Computed values

r2SCAN gives an H atom (neighbours Zn at 1.63 Å (which has 3 O), Zn at 1.70 Å (4 O); nearest O at 2.74 and 2.79 Å) at an O vacancy holding two H (charge +2; as one H on metal and a hydroxyl; the missing O was bonded to 2 In and 2 Zn; nearest metals Zn at 1.7 Å, Zn at 1.9 Å, In at 2.9 Å, In at 3.4 Å and Ga at 3.5 Å) in InGaZnO4 quenched into the amorphous state at 270 K ps⁻¹ (remark: such values missed their lab check, which had only other elements; a learned potential made the glass; includes a lasting rearrangement of the glass) a quadrupole coupling C_Q of ²H of 0.063 MHz and a field-gradient asymmetry η of 0.46.
CCSD(T)//ωB97X-D3(BJ) predicts that the gas-phase dissociative ionization e⁻ + SnHMe2 → SnHMe⁺ (rearranged) + CH3 + 2 e⁻ (remark: not checked against measurements) has a thermochemical threshold energy at 0 K of 8.90 eV.
PBEsol predicts that Y-doped wurtzite Al0.75Sc0.25N with Y on 16.7% of cation sites ((0001) layer biaxially strained by -2%, one Al28Sc12Y8N48 quasirandom cell, no configurational averaging) (remark: not checked against measurements) has a lattice constant a of 3.291 Å and a lattice constant c of 5.167 Å.
scalar-relativistic CCSD(T) predicts that a pair of neutral He and Ru atoms in vacuum (lowest state found, E(AB) − E(A) − E(B)) (remark: not checked against measurements) has an interaction energy (1.4 Å apart) of 2.381 eV, an interaction energy (1.5 Å apart) of 1.686 eV, an interaction energy (1.6 Å apart) of 1.317 eV, an interaction energy (1.8 Å apart) of 0.763 eV, an interaction energy (2 Å apart) of 0.483 eV and an interaction energy (2.2 Å apart) of 0.304 eV.
r2SCAN+rVV10 gives the reaction Si-N + H2S → Si-SH + H-N of one molecule with one Si-N bond in hydrogenated amorphous silicon carbonitride (SiCN:H) with 39% H (modelled as Si36N22C28H54) (at one 1.81 Å bond picked as typical, with the attacked Si bonded to 1 H, 1 N and 2 C, and the leaving N to 3 Si at angles of 109° and 123° to the bond, with the molecule beside it, before it reacts) (remark: the glass is a bond-switching model) a distance from the attacked Si to the leaving N of 1.80 Å, a distance from the attacked Si to the molecule's S of 5.36 Å, a distance from the molecule's S to the transferred H of 1.35 Å and a distance from the leaving N to the transferred H of 5.35 Å.
RPBE//rev-vdW-DF2 gives CH2CHCHCH2/Ru(0001) (supercell area of 1.02 nm²) (remark: a forced packing, past saturation) a mean adsorption energy per adsorbate (negative if bound) (4.9 per nm²) of 0.37 eV.
HSE06 on r2SCAN+rVV10 geometries gives Ti-doped polar orthorhombic Hf0.5Zr0.5O2 (Pca2₁) with Ti on 6.25% of cation sites (coherent with the (111) plane of the polar phase at -1% biaxial strain, in its own most stable orientation, one SQS supercell (Hf15Zr15Ti2O64)) (remark: not checked against measurements) an energy relative to the polar Pca21 film of 0.0 meV per formula unit.
r2SCAN-D4/SMD//B3LYP-D4 predicts that the aqueous cleavage of the Sn-O bond of Sn(OH)3-OGa(OH)2(H2O) (a cluster model of an oxide of In, Ga, Zn or Sn, such as IGZO or ITO) by acid hydrolysis with H3O⁺ (microsolvated by 3 additional H2O, c(etchant) = 1 mol/L, bond hydrolysis) (remark: this method missed its lab check; the change with temperature is unreliable; the metal has fewer neighbors than in many solids, so may react far more easily than its film; the metal may hold too few waters; ωB97M-V's barriers on metals are below measured ones; forms with a further bridge, which can be much lower, were left out) has a log10 of the Eyring rate per bond in s⁻¹ (80 °C, 1 mol/L of etchant) of 6.8 and a log10 of the Eyring rate per bond in s⁻¹ (160 °C, 1 mol/L of etchant) of 7.9.
PBEsol on r2SCAN+rVV10 geometries predicts that a freestanding Hf0.5Zr0.5O2 membrane with (110) faces and 6 cation layers, derived from the tetragonal P42/nmc polymorph (1 HF adsorbed on each side of the slab per 26 Å² cell, Hf and Zr on alternating planes, indexed to a 3.6 × 3.6 × 5.2 Å bulk cell) (remark: not checked against measurements; it may have no barrier to the lower form; sensitive to the arrangement of H; only metastable) has a magnitude of the difference between its faces' vacuum levels of 0.01 eV.
transition-state theory on r2SCAN+rVV10 gives the reaction [C6H13S]* + Mo(CO)6 → [C6H13S]Mo(CO)5* + CO at a full inhibitor layer of hexanethiol (bound by HexSH → C6H13S* + ½ H2; 6.1 per nm²), less one molecule per cell, on clean (110) surface of tungsten (1.48 nm² slab cell, gas phase at 10 Pa) (remark: not checked against measurements; a lower path may exist; from a constrained structure, not a true saddle; other bonds change too; the reference layer relaxed to a lower form; the top may be a constrained point on the way into the layer; with estimated vibrations) a log10 of the net rate per site in s⁻¹, ignoring competing reactions (150 °C) of -33.3, a log10 of the net rate per site in s⁻¹, ignoring competing reactions (250 °C) of -27.0 and a log10 of the net rate per site in s⁻¹, ignoring competing reactions (350 °C) of -22.7.
LDA gives Pca2₁ ZrO2 with 6.25% Lu on cation sites, compensated by vacancies on 1.56% of O sites (unstressed, one Zr30Lu2O63 special quasi-random structure, single-domain, long axis labelled 1, positive 3 along the polarization relative to the fluorite parent phase) (remark: not checked against measurements) a piezoelectric constant e33 of -1.55 C/m², a piezoelectric constant e31 of -0.77 C/m², a piezoelectric constant e32 of -1.56 C/m², a piezoelectric constant e15 of -0.10 C/m² and a piezoelectric constant e24 of 0.77 C/m².
HSE06 predicts that a silicon dangling bond back-bonded to three oxygen atoms near the interface of SiO2 with Si0.75Ge0.25(001) coherently strained to Si (3.6 Å into the amorphous SiO2 from interface 2, total charge +1, reaction: Si-H + H on an anion → bare Si + H2) (remark: one path at one site in one model; this method missed its lab check) has an energy of the initial state relative to the neutral dangling bond alone, H2 in the gas and a hole at the valence edge of Si0.75Ge0.25 of -0.49 eV, an energy of the transition state relative to the neutral dangling bond alone, H2 in the gas and a hole at the valence edge of Si0.75Ge0.25 of 0.26 eV and an energy of the final state relative to the neutral dangling bond alone, H2 in the gas and a hole at the valence edge of Si0.75Ge0.25 of -0.08 eV.
PBE0-D3(BJ)/SMD//B3LYP-D4 with 12 explicit outer waters predicts that the dissociation of [Ga(C4H5O6)(H2O)5]²⁺ into [Ga(C4H4O6)(H2O)4]⁺, H2O and H⁺ in water (ligand, in any protonation state: L-tartrate) (remark: the same calculation in ωB97M-V/SMD missed its lab check; the method's mean absolute error on like measurements is 2.2 log units) has a pKa at 25 °C of -1.2.
transition-state theory on rev-vdW-DF2//r2SCAN+rVV10 gives the reaction O-H* + O-AlCl2* → (O)2AlCl* + HCl (later ligand exchange; following O-H* + AlCl3 → O-AlCl2* + HCl; the grafted Al is bonded to one O and one OH of the surface) on OH-covered a-SiO2 with 4.1 OH nm⁻² (1.45 nm² supercell) (remark: r2SCAN+rVV10 missed its lab check on barriers; one patch of a glass that a learned potential made; the products lie above the transition state) a log10 of the rate constant of crossing the barrier in s⁻¹ (100 °C) of -2.8, a log10 of the rate constant of crossing the barrier in s⁻¹ (200 °C) of 0.7, a log10 of the rate constant of crossing the barrier in s⁻¹ (300 °C) of 2.9 and a log10 of the rate constant of crossing the barrier in s⁻¹ (400 °C) of 4.5.
ωB97M-V//ωB97X-D3(BJ) gives gas-phase bond cleavage in InFI⁻ yielding InF + I⁻ (remark: not checked against measurements) a dissociation energy at 0 K of 0.98 eV.
rev-vdW-DF2 gives the band of the rock of CH3 bonded to Si (the highest in wavenumber of 3 such; 3 modes per cell) at the reacting site after the step O-H* + SiMe3(NMe2) → O-SiMe3* + HNMe2 on hydroxylated (-111) surface of monoclinic ZrO2 with 4.5 bridging OH groups per nm² (1.3 nm² surface cell) (remark: not checked against measurements; the product may have lower forms) an infrared intensity (per cell, field normal to the surface) of 16 km/mol.
B2GP-PLYP-D3(BJ)//ωB97X-D3(BJ) gives the gas-phase dissociative ionization e⁻ + SnMe(OMe)2 → SnMe(OMe)⁺ + OCH3 + 2 e⁻ (remark: not checked against measurements) a thermochemical threshold energy at 0 K of 9.82 eV.
r2SCAN+rVV10 predicts that the reaction CH3* → CH3(g) (desorption of a radical) at a surface As atom on otherwise pristine GaAs(001)-(2×4)β2 (a neighbouring As bears nothing, the dimer is a top one, 2.55 nm² cell) has a length of the As-C bond before it breaks of 1.96 Å.
PBEsol predicts that wurtzite Ga0.75Sc0.25N with Al on 8.33% of the cation sites (stress-free, one quasi-random Ga32Sc12Al4N48 cell, single domain) (remark: not checked against measurements) has a piezoelectric constant e33 of 1.57 C/m², a piezoelectric constant e31 of -0.54 C/m², a piezoelectric constant e15 of -0.27 C/m² and a piezoelectric constant e31,f of a clamped film of -1.27 C/m².
harmonic transition-state theory on RPBE//rev-vdW-DF2 predicts that the reaction Al(CH3)3Br* + ScBr2* → Al(CH3)2Br* + Sc(CH3)Br2* on the Al/Sc-terminated Al3Sc(111) surface (remark: an adsorbate has partly split; the saddle is only one stage's, and another may be higher; DFT didn't follow the whole path) has a log10 of the forward rate constant in s⁻¹ (200 °C, per site at unit coverages) of 8.9, a log10 of the forward rate constant in s⁻¹ (300 °C, per site at unit coverages) of 9.5 and a log10 of the forward rate constant in s⁻¹ (400 °C, per site at unit coverages) of 9.9.
a collision-limit estimate on PBE0-D3(BJ) gives the gas-phase reaction Te(CF3)2 → Te(CF3) + CF3 (remark: not checked against measurements; spin-orbit coupling is treated only roughly) a log10 of an upper bound on the high-pressure rate constant in s⁻¹ (200 °C) of -2.9, a log10 of an upper bound on the high-pressure rate constant in s⁻¹ (300 °C) of 1.0 and a log10 of an upper bound on the high-pressure rate constant in s⁻¹ (400 °C) of 3.7.
r2SCAN+rVV10 predicts that Mo(CO)6 adsorbed on a full inhibitor layer of C6H6 (bound by C6H6 → C6H5* + ½ H2; 2.6 per nm²), less one molecule per cell, on clean (110) surface of molybdenum (surface cell area 1.54 nm²) (remark: not checked against measurements; the adsorbed molecule has taken so much charge that it has all but reacted) has a molecular adsorption energy (negative if bound) of -4.88 eV.
r2SCAN-D4//ωB97X-D3(BJ) gives the gas-phase dissociative ionization e⁻ + ReMe → Re⁺ + CH3 + 2 e⁻ (remark: not checked against measurements) a thermochemical threshold energy at 0 K of 9.57 eV.
HSE06 predicts that the nitrogen-on-oxygen substitutional defect in amorphous indium-gallium-zinc oxide (In:Ga:Zn molar ratio of 2:1:1) (oxygen site, original nearest neighbors: Ga 1.84 Å, Zn 1.86 Å, In 2.14 Å) (remark: a learned potential made the glass; not checked against measurements, and a related check on crystals missed; a single hole may be bound too weakly; one site in one model; includes a lasting rearrangement of the glass) has a transition level below conduction band (+1/0) of 0.11 eV and a transition level above valence band (+1/0) of 2.28 eV.